Computed values

1. tetragonal Al2 Ga1 Ti1 (P4/mmm): r²SCAN bare plasma frequency ωpl 6.02 eV, square root of the mean-square Fermi velocity 6.20 ×10⁵ m/s, ρλ 9.39 ×10⁻¹⁶ Ω m², minimum plasma frequency 6.01 eV, maximum plasma energy ħω_p 6.06 eV, best-axis ρλ 9.19 ×10⁻¹⁶ Ω m²
2. MgAuAl (Pnma): r²SCAN bare plasma frequency ωpl 5.75 eV, square root of the mean-square Fermi velocity 8.58 ×10⁵ m/s, ρλ 13.7 ×10⁻¹⁶ Ω m², minimum plasma frequency 5.34 eV, maximum plasma energy ħω_p 6.11 eV, best-axis ρλ 11.8 ×10⁻¹⁶ Ω m²
3. cubic In1 La1 Rh4 (F-43m): r²SCAN bare plasma frequency ωpl 3.57 eV, square root of the mean-square Fermi velocity 2.77 ×10⁵ m/s, ρλ 12.5 ×10⁻¹⁶ Ω m²
4. Pd2Si3 (P63/mmc): r²SCAN bare plasma frequency ωpl 6.47 eV, square root of the mean-square Fermi velocity 10.2 ×10⁵ m/s, ρλ 12.3 ×10⁻¹⁶ Ω m², minimum plasma frequency 6.02 eV, maximum plasma energy ħω_p 6.69 eV, best-axis ρλ 11.4 ×10⁻¹⁶ Ω m²
5. tetragonal Co3 Ga1 Sc4 (P4/mmm): r²SCAN bare plasma frequency ωpl 4.04 eV, square root of the mean-square Fermi velocity 4.49 ×10⁵ m/s, ρλ 14.9 ×10⁻¹⁶ Ω m², minimum plasma frequency 3.93 eV, maximum plasma energy ħω_p 4.09 eV, best-axis ρλ 14.4 ×10⁻¹⁶ Ω m²
6. orthorhombic Co6 Mo1 Ti1 (Pmm2): r²SCAN bare plasma frequency ωpl 2.47 eV, square root of the mean-square Fermi velocity 1.79 ×10⁵ m/s, ρλ 15.8 ×10⁻¹⁶ Ω m², minimum plasma frequency 1.82 eV, maximum plasma energy ħω_p 3.07 eV, best-axis ρλ 10.5 ×10⁻¹⁶ Ω m²
7. monoclinic Ge2 Pd1 Zr2 (C2/m): r²SCAN bare plasma frequency ωpl 2.75 eV, square root of the mean-square Fermi velocity 3.25 ×10⁵ m/s, ρλ 23.3 ×10⁻¹⁶ Ω m², minimum plasma frequency 2.46 eV, maximum plasma energy ħω_p 3.00 eV, best-axis ρλ 21.6 ×10⁻¹⁶ Ω m²
8. Ag4Br3Cl2 (C2/c): r2SCAN+rVV10 bare plasma frequency ωpl 1.74 eV, square root of the mean-square Fermi velocity 1.82 ×10⁵ m/s, ρλ 31.8 ×10⁻¹⁶ Ω m², minimum plasma frequency 0.67 eV, maximum plasma energy ħω_p 2.33 eV, best-axis ρλ 19.8 ×10⁻¹⁶ Ω m²
9. tetragonal La1 Mn4 Si4 Y3 (P4mm): r²SCAN bare plasma frequency ωpl 1.12 eV, square root of the mean-square Fermi velocity 1.55 ×10⁵ m/s, ρλ 77.8 ×10⁻¹⁶ Ω m², minimum plasma frequency 0.53 eV, maximum plasma energy ħω_p 1.32 eV, best-axis ρλ 55.9 ×10⁻¹⁶ Ω m²
10. tetragonal As2 Ce1 Pu1 (P4/mmm): r2SCAN+rVV10 bare plasma frequency ωpl 1.25 eV, square root of the mean-square Fermi velocity 1.36 ×10⁵ m/s, ρλ 76.7 ×10⁻¹⁶ Ω m², minimum plasma frequency 1.19 eV, maximum plasma energy ħω_p 1.36 eV, best-axis ρλ 74.4 ×10⁻¹⁶ Ω m²
11. NiCu4Zn5 (P4/mmm): r²SCAN bare plasma frequency ωpl 7.90 eV, square root of the mean-square Fermi velocity 9.70 ×10⁵ m/s, ρλ 8.17 ×10⁻¹⁶ Ω m², minimum plasma frequency 7.62 eV, maximum plasma energy ħω_p 8.03 eV, best-axis ρλ 7.63 ×10⁻¹⁶ Ω m²
12. monoclinic Al4 Cu2 Y3 (C2/m): r²SCAN bare plasma frequency ωpl 3.21 eV, square root of the mean-square Fermi velocity 4.39 ×10⁵ m/s, ρλ 22.3 ×10⁻¹⁶ Ω m², minimum plasma frequency 2.71 eV, maximum plasma energy ħω_p 3.82 eV, best-axis ρλ 16.3 ×10⁻¹⁶ Ω m²